DFT results

KLi$_{2}$RhF$_{6}$ (C2/c, no. 15) was studied in r²SCAN, where its formation energy equals -2.61 eV per atom.
Within r²SCAN, ScSe (P6$_{3}$/mmc, no. 194) is found to have a colour CIELAB (L*) of 79, a colour CIELAB (a*) of -7, a colour CIELAB (b*) of 56 and a colour CIELAB (C*) of 56.
Within r²SCAN+rVV10, ReIn$_{2}$H$_{5}$ (I4mm, no. 107) is found to have a volume of 13.4 Å³ per atom.
IrCuGa (P-6m2) was studied in r²SCAN, where its electrons per atom (filled shells, Ir 5d) equals 8.2, its band centre from the Fermi level (filled shells, Ir 5d) equals -2.77 eV, its electrons per atom (filled shells, Cu 3d) equals 9.7, its band centre from the Fermi level (filled shells, Cu 3d) equals -3.26 eV, its electrons per atom (filled shells, Ga 4s) equals 1.1 and its band centre from the Fermi level (filled shells, Ga 4s) equals -7.92 eV.
Within r²SCAN, TiPd$_{9}$In$_{2}$ (P4/mmm, no. 123) is found to have a states at the Fermi level of 0.55 per eV per atom.
Within r²SCAN+U, BiCr2WO8 (Cmmm) is found to have a magnetisation of 0.022 T and a spin polarisation at Fermi level of -1 %.
MgPdCuGe (F-43m, no. 216) was studied in r²SCAN, where its wavelength (dip in reflectance) equals 710 nm and its reflectance (dip in reflectance) equals 28 %.
cobalt gold telluride (Co₂AuTe₄) (Fd3̄m) was studied in r²SCAN, where its colour CIELAB (L*) equals 73, its colour CIELAB (a*) equals 0.00, its colour CIELAB (b*) equals 1 and its colour CIELAB (C*) equals 1.
BaCu$_{4}$VO(PO$_{4}$)$_{4}$ (P42$_{1}$2, no. 90) was studied in r²SCAN+U, where its gap slope with pressure equals 32.0 meV/GPa, its computed gap slope with log volume equals -2.42 eV, its computed least direct gap slope with log volume equals -2.51 eV, its log moment slope with log volume equals 0.00 and its hydrostatic bulk modulus equals 75.6 GPa.
Within r²SCAN, MgZr$_{2}$Zn$_{2}$ (P4/mbm, no. 127) is found to have a quadrupole coupling size (Zr) of 33.6 MHz, a highest NQR line (Zr) of 9.99 MHz, a field gradient Vzz (Zn) of -2.06 ×10²¹ V/m², a field gradient's asymmetry (Zn) of 0.38, a quadrupole coupling size (Zn) of 6.08 MHz and a highest NQR line (Zn) of 1.78 MHz.
Ta$_{2}$NbRu (P4/mmm, no. 123) was studied in r²SCAN, where its formation energy equals -0.30 eV per atom.
La$_{2}$MgNbO$_{6}$ (P2$_{1}$/c, no. 14) was studied in r²SCAN, where its elastic constant (C46) equals 0.4 GPa.
Fe3Ir8 (C2/m) was studied in r²SCAN, where its elastic constant (C11) equals 529 GPa, its elastic constant (C12) equals 222 GPa, its elastic constant (C13) equals 161 GPa, its elastic constant (C22) equals 443 GPa, its elastic constant (C23) equals 240 GPa and its elastic constant (C33) equals 506 GPa.
La2Pd5Cu2 (P4/mmm) was studied in r²SCAN, where its shear modulus equals 25.8 GPa, its Young's modulus equals 72.1 GPa, its Poisson ratio equals 0.40, its density equals 9.48 g/cm³, its hydrostatic bulk modulus equals 115 GPa and its universal anisotropy index equals 0.53.
Within r²SCAN+rVV10, IrTe8I5 (P-1) is found to have a mean Bader charge (Ir) of -0.37 e, a mean Bader charge (Te) of 0.25 e and a mean Bader charge (I) of -0.33 e.
Within r²SCAN+rVV10, C$_{10}$H$_{9}$BrN$_{4}$OS (P-1, no. 2) is found to have a formation energy of -0.03 eV per atom.